First-principles data

Q: What does HSE06 give for silver hexachlororhenate in R-3?
A: The computed least direct gap is 2.68 eV.